Simulation summary

When the beta-bismuth ferrite(001) surface (8.1 Å slab) is calculated with HSE (remark: not the ground state), the ionisation energy is 5.03 eV. When the GeSi8C(11-20) surface in #160 (3.7 Å slab) is calculated with r²SCAN, the ionisation energy is 5.34 eV. When the Ba2PbF6(100) surface in #71 (8.6 Å slab) is calculated with HSE, the ionisation energy is 6.85 eV. When the (100) surface of FrLiHgSe2 in I-4m2 (6.6 Å film) is calculated with HSE, the ionisation energy is 4.90 eV.